First-principles data

## ordered CdSe0.5S0.5 (space group #156)
HSE06 hybrid DFT results
computed E_g: 1.69 eV